Computed values

- MoTiNb2Ta2N6 (P-6, #174): PBEsol energy of formation -1.30 eV per atom
- Al6Au5Pd (C2/m, #12): MACE-MPA-0 (machine-learned potential) energy of formation -0.39 eV per atom